DFT results

Compound; Symmetry; Theory; Result
Rh2PtSb; P4/mmm; r²SCAN; "electrons per atom (filled shells, Sb 5p) 3.0; band centre from the Fermi level (filled shells, Sb 5p) -5.60 eV"
LiAgSe; Pmn21; r²SCAN; computed least direct gap 1.04 eV
SnAs2Se4; R-3m; r2SCAN+rVV10; "hole mass (in the ab plane) 0.41 m_e; hole mass (along c) 0.23 m_e"
BiCuF6; R-3; r²SCAN; "elastic constant (C11) 37.9 GPa; elastic constant (C12) -9.2 GPa; elastic constant (C13) 17.4 GPa; elastic constant (C33) 65.5 GPa; elastic constant (C44) 38.2 GPa; elastic constant (C14) -17.1 GPa"
TaPd5P; P4/mmm; r²SCAN; "interband ε2 (0.5 eV) 40; interband ε2 (0.75 eV) 41; interband ε2 (1 eV) 27; interband ε2 (1.25 eV) 24; interband ε2 (1.5 eV) 29; interband ε2 (2 eV) 33"
C16H16N2S2; P-1; r2SCAN+rVV10; "electrons per atom (filled shells, C 2p) 2.8; band centre from the valence band top (filled shells, C 2p) -5.02 eV; electrons per atom (filled shells, H 1s) 0.7; band centre from the valence band top (filled shells, H 1s) -5.99 eV; electrons per atom (filled shells, N 2p) 3.5; band centre from the valence band top (filled shells, N 2p) -5.93 eV"
Rb2PaPu2S6; C2/m; r2SCAN+rVV10 shifted to the HSE06 gap; "refractive index at long wavelengths 2.14; electronic permittivity 4.60; refractive index at 589 nm 2.38; birefringence at long wavelengths 0.318; birefringence at 589 nm 1.062; onset of direct absorption at 1 per μm 2.08 eV"
PaTe2Br2; C2/m; HSE; sizes of the largest moments within atomic spheres (Pa) 0.92 μB